Relaxed structures from a DFT study of an O vacancy near the interface of HfO2 on GaAs(110)

They can include metastable forms and reference structures, such as a clean host or a free molecule. Learned potentials proposed many of the starting structures, and made any amorphous part.

A periodic cell (As96Ga96H8Hf78O155, charge -1, net moment 1 μB), relaxed in HSE06:
433
Lattice="11.3358 12.0234 0 -11.3358 12.0234 0 -0.0142 0.5917 27.5038" pbc="T T T"
As -4.284 12.142 0.006
As 7.052 12.143 0.002
Ga -3.125 14.304 0.1
Ga 8.215 14.301 0.1
As -10.096 12.136 0.299
As 1.253 12.134 0.313
As -4.44 16.403 0.284
As 6.905 16.402 0.288
As 1.319 4.046 0.447
Ga -8.513 14.076 0.442
Ga 2.834 14.075 0.441
As 1.328 16.068 0.434
Ga -2.637 10.377 0.482
Ga 8.696 10.376 0.469
Ga -2.818 6.163 0.643
Ga -8.682 10.162 0.568
Ga 2.666 10.158 0.578
Ga -2.828 18.189 0.627
As 1.295 8.085 0.727
As -3.993 8.315 0.663
As 7.334 8.317 0.657
As 1.278 20.112 0.712
Ga 2.629 6.031 0.797
Ga 2.623 18.063 0.792
As -1.523 2.176 2.209
Ga -5.491 12.211 2.207
Ga 5.853 12.213 2.207
As -1.524 14.2 2.195
Ga 0.016 0.226 2.406
As -7.028 10.241 2.374
As 4.314 10.244 2.381
Ga 0.017 12.251 2.41
As -7.045 14.141 2.425
As 4.301 14.143 2.424
Ga -5.679 16.195 2.414
Ga 5.665 16.197 2.417
Ga -0.02 4.079 2.489
As 4.314 6.205 2.512
Ga -5.633 8.239 2.516
Ga 5.699 8.236 2.515
Ga -0.024 16.106 2.462
As 4.319 18.232 2.502
As -1.378 6.134 2.583
As -1.378 10.247 2.563
As -1.384 18.158 2.565
As -1.381 22.27 2.554
Ga -0.08 8.198 2.712
Ga -0.084 20.222 2.704
Ga -2.822 14.177 4.309
Ga 8.524 14.178 4.33
Ga -8.464 10.235 4.412
Ga 2.871 10.237 4.413
As -9.908 12.228 4.436
As -4.261 12.191 4.361
As 1.431 12.234 4.436
As 7.083 12.192 4.36
As -4.264 16.166 4.427
As 1.464 16.173 4.416
As 7.08 16.167 4.432
As 1.456 4.145 4.458
Ga -2.857 6.146 4.53
Ga 2.853 6.176 4.502
As -4.229 8.19 4.515
As 7.1 8.189 4.512
Ga -2.84 10.218 4.518
Ga 8.496 10.213 4.513
Ga -8.42 14.178 4.462
Ga 2.921 14.18 4.455
Ga -2.865 18.17 4.511
Ga 2.862 18.204 4.493
As 1.47 8.205 4.567
As 1.47 20.227 4.558
As -1.412 14.197 6.346
As -1.409 2.168 6.38
As -7.08 10.195 6.443
As 4.253 10.201 6.442
Ga -5.65 12.188 6.388
Ga 5.695 12.189 6.385
Ga 0.028 16.189 6.408
Ga 0.022 0.172 6.47
Ga 0.032 4.157 6.476
As -1.398 6.165 6.497
As 4.266 6.167 6.504
Ga -5.656 8.192 6.503
Ga 0.013 8.18 6.543
Ga 5.663 8.189 6.496
As -1.392 10.192 6.5
Ga 0.019 12.205 6.464
As -7.073 14.18 6.496
As 4.275 14.182 6.487
Ga -5.66 16.179 6.458
Ga 5.69 16.181 6.464
As -1.403 18.193 6.473
As 4.282 18.195 6.496
Ga 0.017 20.205 6.537
As -1.396 22.209 6.499
As -4.226 12.172 8.381
As 7.117 12.172 8.379
Ga -2.827 14.193 8.365
Ga 8.527 14.193 8.416
As 1.458 16.2 8.396
As 1.433 4.162 8.501
Ga -2.812 6.165 8.508
Ga 2.85 6.158 8.52
As -4.229 8.184 8.502
As 1.439 8.163 8.524
As 7.079 8.184 8.495
Ga -8.492 10.191 8.47
Ga -2.792 10.176 8.52
Ga 2.823 10.192 8.454
Ga 8.536 10.167 8.518
As -9.93 12.179 8.507
As 1.405 12.194 8.502
Ga -8.501 14.172 8.503
Ga 2.847 14.176 8.489
As -4.254 16.189 8.464
As 7.097 16.187 8.471
Ga -2.834 18.196 8.471
Ga 2.872 18.201 8.512
As 1.445 20.191 8.522
Ga 5.661 12.154 10.345
As -1.37 14.219 10.346
As -1.361 2.191 10.416
Ga -5.669 12.17 10.361
Ga 0.059 16.21 10.383
As -1.398 6.147 10.509
As 4.227 6.17 10.549
Ga 0.048 8.12 10.548
Ga -5.652 8.201 10.507
Ga 5.617 8.198 10.479
As -1.34 10.145 10.524
As -7.12 10.183 10.495
As 4.181 10.192 10.476
As -7.109 14.156 10.512
As 4.249 14.161 10.494
Ga -5.724 16.176 10.454
Ga 5.647 16.185 10.468
As -1.414 18.183 10.464
As 4.275 18.212 10.532
Ga 0.048 20.151 10.542
As -1.356 22.161 10.528
Ga 0.076 4.176 10.561
Ga 0.013 12.197 10.557
Ga 0.013 24.21 10.561
As -4.046 12.16 12.208
As 7.257 12.153 12.194
Ga -2.857 14.29 12.264
Ga 8.496 14.267 12.341
As 1.531 16.173 12.339
Ga -2.967 18.214 12.369
Ga -2.86 6.154 12.485
As -4.262 8.173 12.515
As 6.989 8.195 12.482
Ga -2.758 10.094 12.522
Ga 8.537 10.085 12.515
Ga -8.604 10.193 12.509
Ga 2.712 10.181 12.496
As -4.334 16.203 12.459
As 7.044 16.202 12.462
As 1.41 4.113 12.641
As 1.44 8.088 12.582
As -9.969 12.219 12.63
As 1.36 12.217 12.646
Ga 2.915 14.133 12.591
Ga -8.45 14.172 12.611
As 1.465 20.109 12.568
Ga 2.894 6.07 12.661
Ga 2.981 18.147 12.652
Ga -5.645 12.076 13.935
Ga 5.653 12.07 13.922
As -1.323 14.332 14.201
Ga 0 16.476 14.163
Ga -0.176 8.14 14.431
As -7.172 10.219 14.415
As 4.114 10.223 14.42
As -1.656 18.215 14.398
Ga -0.148 20.158 14.411
As -1.499 6.08 14.497
Ga -5.689 8.234 14.532
Ga 5.585 8.237 14.527
Ga 11.081 12.181 14.533
As 9.537 14.043 14.548
Ga 5.705 16.171 14.539
Ga -0.207 12.208 14.638
As -6.982 14.052 14.568
As 4.35 14.071 14.569
Ga -5.676 16.167 14.554
As -1.516 22.133 14.644
As -1.532 10.172 14.691
As 4.218 6.165 14.765
As 4.291 18.191 14.759
H 8.354 13.16 14.935
Ga 0.437 4.447 14.968
H -2.356 14.401 15.305
O 1.13 17.031 15.473
O 6.419 11.63 15.606
O -4.851 11.671 15.609
H 6.539 8.43 15.754
H -4.768 8.461 15.776
O -4.324 16.155 15.962
O 7.025 16.162 15.973
O 0.454 8.081 16.334
O 0.409 20.023 16.31
O 0.197 0.639 16.404
O 0.09 12.766 16.518
Hf -6.951 11.936 16.616
Hf 4.378 11.942 16.627
Hf -2.988 5.602 16.737
Hf -3.007 17.642 16.724
Hf 1.622 6.376 16.812
Hf 1.585 18.275 16.822
O -2.67 7.93 17.229
O -2.676 19.914 17.189
Hf -0.881 2.342 17.264
Hf -1.09 9.085 17.35
O -2.267 15.856 17.299
Hf -1.11 21.094 17.296
O -2.29 3.809 17.373
O -4.784 6.315 17.445
Hf -4.092 11.624 17.392
Hf 7.251 11.637 17.361
O -4.81 18.322 17.43
O -8.583 10.771 17.473
O 2.737 10.778 17.495
O -8.216 13.23 17.476
O -5.458 13.233 17.462
O 3.092 13.236 17.48
O 5.87 13.225 17.462
O 2.886 4.936 17.596
O 3.22 7.508 17.635
O 8.539 13.317 17.611
Hf -0.935 14.374 17.645
Hf -4.405 14.902 17.626
Hf 6.975 14.888 17.622
O 3.249 19.521 17.632
O -2.795 13.357 17.698
O 2.916 16.95 17.703
O -5.949 10.532 17.791
O 5.369 10.532 17.811
O 8.98 10.649 17.787
O -2.34 10.687 17.822
O -6.244 15.831 17.856
O 5.117 15.816 17.875
O 0.29 5.667 17.983
Hf 4.641 5.94 17.999
Hf -10.017 12.237 18.021
Hf 4.659 17.974 18.009
O 1.105 2.526 18.109
Hf 1.305 12.225 18.069
O 0.279 17.602 18.094
O 1.09 14.509 18.209
Hf -8.15 15.077 18.346
Hf 3.235 15.063 18.388
Hf -7.629 9.31 18.47
Hf 3.71 9.333 18.494
O -2.586 5.976 18.742
O 0.067 10.459 18.697
O -2.605 17.996 18.725
O 0.041 22.532 18.678
Hf -3.893 7.583 18.922
Hf -3.922 19.598 18.909
O -0.508 1.076 18.977
O -0.695 20.016 19.043
O -0.7 7.973 19.073
O -0.512 12.992 19.135
O -6.053 7.772 19.23
O 5.262 7.756 19.213
O -4.068 11.819 19.493
O 7.313 11.811 19.47
Hf 9.405 11.799 19.5
Hf -0.755 5.912 19.636
Hf -1.998 11.73 19.604
Hf -0.783 18.013 19.647
O -4.179 15.269 19.66
O 7.173 15.263 19.664
O -0.914 15.51 19.675
O -0.834 3.677 19.776
O 2.142 21.136 19.85
O 2.158 9.102 19.876
O -3.663 9.3 19.867
O 7.642 9.265 19.865
O 2.241 3.812 20.002
O 1.942 12.732 19.994
O -9.406 12.756 19.961
O -7.01 14.201 20.039
O -6.449 17.275 19.978
O 4.917 17.278 19.991
O 4.35 14.191 20.055
O 2.264 15.799 20.05
O -7.133 10.375 20.211
O 4.209 10.391 20.224
Hf 0.699 2.476 20.357
Hf 0.162 9.186 20.384
Hf 0.728 14.468 20.43
Hf 0.152 21.253 20.356
Hf -5.06 10.503 20.635
Hf 6.298 10.528 20.612
O -4.092 6.857 20.832
O -4.095 18.84 20.805
Hf -2.528 3.471 20.907
O 9.005 13.352 20.907
Hf -2.554 15.445 20.926
O -2.392 13.308 20.979
Hf -5.817 15.497 20.959
Hf 5.547 15.505 20.963
O -1.232 22.698 21.047
O 0.669 6.402 21.051
O -1.21 10.638 21.098
O 0.668 18.414 21.062
O -1.953 5.385 21.24
Hf 5.255 6.833 21.241
Hf -7.857 12.643 21.225
Hf 3.499 12.641 21.249
O -1.934 17.339 21.221
Hf 5.262 18.859 21.246
O 3.287 19.118 21.442
O 3.291 7.093 21.457
Hf 2.274 5.183 21.561
O -5.922 12.131 21.598
O 5.434 12.14 21.6
Hf 2.278 17.205 21.563
O -1.271 20.119 21.649
O -1.273 8.098 21.704
Hf -8.22 9.19 21.728
Hf 3.126 9.189 21.75
O 5.288 8.848 21.87
O -6.055 8.855 21.881
O 0.184 1.324 22.034
O 0.947 3.708 22.108
O 0.171 13.336 22.085
O 0.914 15.737 22.118
O -4.117 16.37 22.114
O 7.224 16.385 22.113
O 1.149 8.94 22.243
O -7.23 16.311 22.244
O 4.115 16.315 22.25
O 1.133 20.978 22.214
O -3.813 10.873 22.332
O 7.522 10.87 22.324
Hf -3.171 6.3 22.592
O -8.282 11.085 22.551
O 3.07 11.087 22.572
O -8.421 13.898 22.604
O 2.898 13.908 22.602
Hf -3.173 18.299 22.57
O -5.405 14.359 22.708
O 5.937 14.363 22.711
Hf -2.142 21.637 22.706
O -2.011 3.021 22.827
Hf -2.139 9.611 22.753
Hf 9.691 12.956 22.806
Hf -1.657 12.951 22.87
O -2.014 15.041 22.855
Hf 0.199 19.298 23.041
Hf 0.197 7.271 23.064
O -5.464 6.537 23.178
O -5.459 18.551 23.165
O -3.597 8.304 23.347
O -3.588 20.312 23.305
O 1.783 5.923 23.382
Hf -5.077 12.292 23.386
Hf 6.269 12.291 23.391
O 1.788 17.95 23.38
O -1.353 6.092 23.636
O -1.354 18.115 23.606
Hf 0.982 2.415 23.708
Hf 0.969 14.45 23.741
O -1.306 11.174 23.809
O 10.036 11.175 23.759
Hf -5.539 8.669 23.911
Hf 5.815 8.672 23.895
O -7.814 8.87 23.945
O 3.54 8.865 23.954
O -3.425 13.181 24.035
O 7.93 13.181 24.002
Hf -7.108 15.075 23.965
Hf 4.233 15.082 23.963
Hf -3.741 15.223 24
Hf 7.605 15.224 23.987
O -1.083 8.629 24.195
O -1.092 20.655 24.157
O -5.797 10.626 24.294
O 5.553 10.623 24.301
O -3.524 5.337 24.481
Hf -7.91 11.391 24.543
O -6.735 12.991 24.49
O 4.606 12.992 24.485
O -3.526 17.362 24.47
O -0.603 1.466 24.563
Hf 3.435 11.393 24.562
O -0.602 13.491 24.613
O -9.615 12.44 24.658
O 1.731 12.443 24.678
O 2.427 3.234 24.833
O 4.007 5.058 24.784
O 2.431 15.263 24.84
O 4.012 17.081 24.795
O 0.188 4.257 24.896
O 0.186 16.28 24.889
O -5.412 15.58 25.012
O 5.932 15.579 25.006
O 0.883 7.3 25.172
Hf -5.52 17.725 25.183
Hf 5.823 17.722 25.19
O 0.869 19.328 25.154
Hf 2.028 5.265 25.281
Hf 2.032 17.295 25.279
O 0.941 21.914 25.331
Hf -1.517 5.105 25.379
O 0.958 9.888 25.351
Hf -0.023 11.687 25.403
Hf -1.521 17.135 25.359
Hf -0.042 23.715 25.368
O 5.708 7.641 25.544
O -5.647 7.638 25.56
Hf 2.549 8.554 25.673
Hf 2.532 20.585 25.664
O -2.517 3.386 25.781
O -2.521 15.422 25.784
Hf -0.602 8.588 26.092
Hf -0.619 20.618 26.059
O -7.933 10.334 26.305
O 3.419 10.327 26.319
O 3.11 6.784 26.423
O 3.093 18.816 26.415
O -1.594 6.795 26.581
O -1.324 10.447 26.607
O -1.606 18.822 26.557
O -1.343 22.475 26.576
H -7.457 14.649 26.798
H 3.886 14.637 26.795
H -4.906 8.837 26.971
H 6.418 8.846 26.967

A periodic cell (As96Ga96H8Hf78O155, charge -2), relaxed in HSE06:
433
Lattice="11.3358 12.0234 0 -11.3358 12.0234 0 -0.0142 0.5917 27.5038" pbc="T T T"
As -4.282 12.141 0.009
As 7.053 12.143 0.005
Ga -3.126 14.306 0.093
Ga 8.216 14.302 0.095
As -10.098 12.136 0.298
As 1.254 12.133 0.316
As -4.442 16.404 0.281
As 6.907 16.403 0.289
Ga -8.514 14.075 0.445
Ga 2.835 14.074 0.443
As 1.332 16.067 0.434
As 1.321 4.046 0.454
Ga -2.635 10.376 0.483
Ga 8.697 10.374 0.466
Ga -2.814 6.161 0.648
Ga -8.685 10.162 0.566
Ga 2.667 10.156 0.58
Ga -2.826 18.187 0.624
As 1.296 8.085 0.731
As -3.991 8.312 0.666
As 7.334 8.315 0.656
As 1.273 20.112 0.708
Ga 2.63 6.032 0.799
Ga 2.621 18.066 0.79
As -1.522 2.175 2.214
Ga -5.49 12.21 2.209
Ga 5.856 12.211 2.211
As -1.524 14.198 2.194
Ga 0.017 0.225 2.407
As -7.029 10.239 2.373
As 4.316 10.242 2.383
Ga 0.018 12.249 2.413
As -7.045 14.14 2.429
As 4.303 14.141 2.426
Ga -5.677 16.193 2.414
Ga 5.668 16.195 2.418
Ga -0.016 4.076 2.498
As 4.314 6.203 2.517
Ga -5.632 8.237 2.518
Ga 5.701 8.233 2.517
Ga -0.022 16.103 2.461
As 4.319 18.23 2.5
As -1.375 6.131 2.591
As -1.377 10.245 2.567
As -1.383 18.156 2.563
As -1.382 22.267 2.553
Ga -0.077 8.196 2.716
Ga -0.083 20.22 2.703
Ga -2.82 14.174 4.309
Ga 8.529 14.175 4.339
Ga -8.462 10.232 4.414
Ga 2.873 10.232 4.417
As -9.907 12.225 4.438
As -4.261 12.188 4.363
As 1.433 12.23 4.438
As 7.085 12.189 4.364
As -4.264 16.163 4.427
As 1.466 16.17 4.416
As 7.081 16.164 4.435
As 1.455 4.141 4.473
Ga -2.854 6.142 4.539
Ga 2.853 6.171 4.511
As -4.227 8.186 4.518
As 7.1 8.185 4.514
Ga -2.838 10.214 4.523
Ga 8.498 10.209 4.515
Ga -8.419 14.175 4.467
Ga 2.923 14.177 4.457
Ga -2.864 18.166 4.51
Ga 2.864 18.201 4.494
As 1.47 8.201 4.573
As 1.471 20.224 4.558
As -1.411 14.193 6.346
As -1.408 2.164 6.393
As -7.078 10.19 6.446
As 4.254 10.195 6.447
Ga -5.649 12.185 6.393
Ga 5.698 12.184 6.391
Ga 0.029 16.184 6.409
Ga 0.024 0.169 6.475
Ga 0.036 4.152 6.501
As -1.398 6.158 6.51
As 4.264 6.161 6.516
Ga -5.651 8.186 6.51
Ga 5.663 8.181 6.5
As -1.391 10.185 6.505
Ga 0.02 12.199 6.467
As -7.073 14.176 6.503
As 4.276 14.177 6.489
Ga -5.659 16.175 6.46
Ga 5.693 16.175 6.47
As -1.401 18.189 6.473
As 4.285 18.191 6.497
Ga 0.019 20.201 6.538
As -1.395 22.205 6.501
Ga 0.014 8.172 6.552
As -4.225 12.166 8.384
As 7.118 12.168 8.384
Ga -2.827 14.188 8.366
Ga 8.533 14.188 8.438
As 1.46 16.194 8.396
As 1.427 4.157 8.534
Ga 2.853 6.147 8.542
Ga -2.804 6.155 8.531
As 1.436 8.15 8.533
As -4.225 8.175 8.509
As 7.078 8.178 8.5
Ga -8.49 10.188 8.474
Ga -2.789 10.169 8.528
Ga 2.819 10.178 8.459
Ga 8.536 10.161 8.522
As -9.929 12.177 8.511
As 1.405 12.185 8.502
Ga -8.501 14.172 8.514
Ga 2.847 14.168 8.491
As -4.254 16.184 8.466
As 7.098 16.181 8.477
Ga -2.834 18.191 8.471
Ga 2.874 18.196 8.513
As 1.447 20.187 8.521
Ga 5.652 12.137 10.345
As -1.364 14.209 10.341
As -1.361 2.191 10.443
Ga -5.671 12.17 10.366
Ga 0.06 16.204 10.383
As -1.398 6.128 10.537
Ga -5.646 8.196 10.517
Ga 5.609 8.182 10.483
As -1.336 10.13 10.531
As -7.118 10.178 10.498
As 4.171 10.176 10.481
As -7.11 14.155 10.521
As 4.247 14.151 10.494
Ga -5.729 16.177 10.455
Ga 5.647 16.174 10.474
As -1.411 18.178 10.46
As 4.279 18.205 10.53
Ga 0.049 20.148 10.542
As -1.355 22.159 10.529
Ga 0.099 4.165 10.632
As 4.214 6.161 10.581
Ga 0.048 8.098 10.566
Ga 0.014 12.184 10.559
Ga 0.011 24.21 10.566
As 7.241 12.137 12.192
As -4.042 12.151 12.204
Ga -2.853 14.28 12.257
As 1.533 16.167 12.338
Ga 8.487 14.246 12.37
As -4.325 16.193 12.448
Ga -2.966 18.209 12.365
Ga -2.853 6.137 12.529
As -4.257 8.161 12.523
As 6.994 8.19 12.476
Ga -2.755 10.086 12.531
Ga 8.537 10.08 12.518
Ga -8.606 10.194 12.512
Ga 2.696 10.157 12.505
As 7.042 16.19 12.464
As 1.429 8.067 12.603
As -9.964 12.224 12.626
As 1.358 12.207 12.649
Ga 2.911 14.122 12.591
Ga -8.462 14.195 12.623
Ga 2.984 18.141 12.648
As 1.471 20.104 12.562
Ga 2.873 6.039 12.725
As 1.38 4.106 12.751
Ga -5.641 12.073 13.932
Ga 5.632 12.051 13.917
As -1.323 14.329 14.196
Ga 0 16.469 14.162
Ga -0.202 8.108 14.441
As -7.171 10.218 14.414
As 4.103 10.201 14.421
As -1.651 18.211 14.39
Ga -0.142 20.149 14.404
As -1.484 6.046 14.527
Ga -5.693 8.23 14.533
Ga 5.602 8.23 14.529
Ga 11.09 12.189 14.524
Ga -5.656 16.163 14.547
Ga 5.702 16.162 14.539
Ga -0.217 12.203 14.64
As 9.415 13.933 14.599
As -6.968 14.048 14.562
As 4.343 14.062 14.568
As -1.496 22.125 14.631
As -1.537 10.171 14.695
As 4.262 6.153 14.796
As 4.287 18.186 14.755
H 8.311 12.9 14.862
Ga 0.417 4.335 15.165
H -2.359 14.409 15.297
O 1.122 17.019 15.48
O 6.374 11.599 15.61
O -4.848 11.669 15.607
H 6.566 8.458 15.743
H -4.78 8.457 15.783
O -4.303 16.154 15.954
O 7.017 16.155 15.975
O 0.44 8.1 16.343
O 0.417 20.019 16.303
O 0.222 0.613 16.38
O 0.087 12.77 16.518
Hf -6.946 11.942 16.614
Hf 4.373 11.933 16.629
Hf -2.989 5.582 16.739
Hf -2.997 17.649 16.721
Hf 1.585 6.379 16.814
Hf 1.591 18.274 16.817
Hf -0.865 2.376 17.147
O -2.677 7.945 17.238
O -2.665 19.91 17.183
Hf 7.252 11.639 17.347
O -2.251 15.868 17.297
Hf -1.107 21.099 17.284
O -2.32 3.789 17.406
O -4.786 6.315 17.442
Hf -1.094 9.091 17.354
Hf -4.088 11.632 17.39
O -4.797 18.328 17.425
O -8.578 10.779 17.47
O 2.724 10.78 17.494
O -8.195 13.238 17.481
O -5.45 13.238 17.46
O 3.088 13.238 17.478
O 5.856 13.217 17.46
O 2.871 4.966 17.635
O 3.252 7.538 17.598
O 8.516 13.295 17.588
Hf -0.934 14.379 17.643
Hf -4.41 14.912 17.62
Hf 6.982 14.872 17.622
O 3.253 19.523 17.63
O -2.792 13.368 17.694
O 2.92 16.949 17.698
O -5.943 10.537 17.794
O 5.357 10.527 17.826
O 8.975 10.637 17.776
O -2.335 10.701 17.823
O -6.244 15.839 17.829
O 5.119 15.815 17.883
O 0.24 5.658 17.97
Hf 4.632 5.966 17.964
Hf -10.012 12.265 18.009
Hf 4.662 17.973 18.011
O 1.133 2.53 18.097
Hf 1.303 12.231 18.068
O 0.292 17.613 18.102
O 1.091 14.514 18.21
Hf -8.15 15.097 18.342
Hf 3.241 15.062 18.386
Hf -7.629 9.318 18.463
Hf 3.704 9.334 18.486
O -2.594 5.979 18.749
O 0.061 10.472 18.71
O -2.597 18.002 18.726
O 0.031 22.552 18.674
Hf -3.894 7.585 18.916
Hf -3.919 19.597 18.905
O -0.496 1.105 18.95
O -0.683 20.027 19.038
O -0.702 7.983 19.08
O -0.512 13.002 19.138
O -6.055 7.772 19.231
O 5.265 7.757 19.215
O -4.063 11.825 19.493
O 7.32 11.808 19.458
Hf 9.424 11.824 19.461
Hf -0.762 5.92 19.64
Hf -1.992 11.733 19.604
Hf -0.779 18.026 19.647
O -4.177 15.279 19.655
O 7.167 15.257 19.668
O -0.91 15.516 19.677
O -0.823 3.708 19.805
O 2.14 21.146 19.843
O 2.155 9.098 19.878
O -3.663 9.303 19.867
O 7.638 9.259 19.87
O 2.242 3.809 20.009
O 1.94 12.735 19.995
O -9.403 12.752 19.965
O -7.005 14.208 20.039
O 2.266 15.804 20.049
O -6.45 17.273 19.967
O 4.912 17.28 19.997
O 4.347 14.189 20.058
O -7.131 10.375 20.207
O 4.198 10.403 20.23
Hf 0.691 2.479 20.333
Hf 0.148 21.276 20.347
Hf 0.161 9.192 20.388
Hf 0.731 14.473 20.427
Hf -5.059 10.507 20.627
Hf 6.296 10.535 20.593
O -4.095 6.867 20.837
O -4.095 18.835 20.801
Hf -2.528 3.48 20.898
O 9.013 13.365 20.888
Hf -2.552 15.45 20.921
O -2.391 13.314 20.98
Hf -5.817 15.509 20.951
Hf 5.545 15.506 20.961
O -1.241 22.718 21.034
O 0.666 6.405 21.057
O -1.212 10.647 21.107
O 0.669 18.411 21.069
O -1.964 5.398 21.247
Hf 5.251 6.833 21.224
Hf 3.5 12.633 21.245
Hf -7.857 12.653 21.22
O -1.933 17.344 21.22
Hf 5.262 18.868 21.242
O 3.285 19.124 21.441
O 3.289 7.094 21.459
Hf 2.271 5.181 21.56
O -5.922 12.133 21.594
O 5.437 12.146 21.595
Hf 2.283 17.206 21.562
O -1.267 20.129 21.636
O -1.273 8.105 21.708
Hf -8.221 9.196 21.72
Hf 3.127 9.19 21.746
O 5.284 8.849 21.864
O -6.057 8.861 21.883
O 0.188 1.327 22.023
O 0.951 3.71 22.113
O 0.172 13.338 22.083
O 0.922 15.737 22.12
O -4.116 16.371 22.112
O 7.219 16.388 22.114
O 1.149 8.944 22.249
O -7.229 16.313 22.244
O 1.131 20.988 22.208
O -3.813 10.877 22.331
O 7.518 10.871 22.317
O 4.112 16.311 22.255
O -8.278 11.09 22.547
Hf -3.176 6.304 22.593
O 3.071 11.086 22.578
O -8.418 13.9 22.61
O 2.901 13.901 22.606
Hf -3.176 18.302 22.564
O -5.404 14.362 22.708
O 5.938 14.364 22.713
Hf -2.145 21.646 22.688
O -2.013 3.022 22.819
Hf -2.142 9.615 22.756
Hf 9.695 12.958 22.784
Hf -1.655 12.955 22.867
O -2.012 15.044 22.854
Hf 0.2 19.305 23.031
Hf 0.197 7.274 23.063
O -5.468 6.541 23.179
O -5.458 18.552 23.157
O -3.586 20.315 23.294
O 1.783 5.927 23.385
O -3.6 8.31 23.353
Hf -5.077 12.295 23.381
Hf 6.272 12.29 23.385
O 1.791 17.957 23.38
O -1.356 6.099 23.641
O -1.354 18.123 23.601
Hf 0.987 2.414 23.697
O 10.036 11.178 23.747
Hf 0.975 14.446 23.738
O -1.307 11.179 23.813
Hf -5.542 8.672 23.911
Hf 5.817 8.673 23.883
O -7.817 8.878 23.945
O 3.541 8.866 23.956
O -3.425 13.184 24.032
O 7.933 13.18 23.993
Hf -7.108 15.077 23.962
Hf 4.235 15.079 23.964
Hf -3.745 15.224 23.992
Hf 7.604 15.222 23.979
O -1.097 20.662 24.147
O -1.085 8.633 24.2
O -5.796 10.629 24.295
O 5.556 10.623 24.299
O -3.526 5.337 24.482
Hf -7.908 11.392 24.538
O -6.733 12.992 24.49
O 4.611 12.991 24.488
O -3.525 17.363 24.465
O -0.603 1.468 24.55
Hf 3.44 11.393 24.562
O -0.598 13.493 24.612
O -9.616 12.436 24.655
O 1.733 12.441 24.682
O 2.426 3.235 24.833
O 4.006 5.061 24.783
O 2.432 15.263 24.842
O 4.012 17.08 24.798
O 0.187 4.264 24.903
O 0.187 16.284 24.888
O -5.412 15.583 25.011
O 5.934 15.58 25.006
O 0.864 19.333 25.15
O 0.883 7.303 25.175
Hf -5.52 17.729 25.171
Hf 5.823 17.724 25.185
Hf 2.026 5.265 25.279
Hf 2.03 17.296 25.274
O 0.936 21.915 25.329
Hf -1.52 5.108 25.379
O 0.959 9.889 25.356
Hf -0.023 11.688 25.403
Hf -1.522 17.137 25.35
Hf -0.047 23.719 25.356
O 5.712 7.644 25.537
O -5.649 7.639 25.561
Hf 2.551 8.554 25.671
Hf 2.527 20.588 25.659
O -2.517 3.385 25.78
O -2.521 15.425 25.782
Hf -0.625 20.62 26.046
Hf -0.601 8.589 26.093
O -7.937 10.335 26.304
O 3.421 10.326 26.322
O 3.11 6.785 26.426
O 3.087 18.82 26.413
O -1.593 6.795 26.585
O -1.323 10.449 26.61
O -1.608 18.822 26.552
O -1.349 22.479 26.568
H -7.458 14.648 26.802
H 3.888 14.633 26.798
H -4.902 8.829 26.973
H 6.418 8.839 26.966
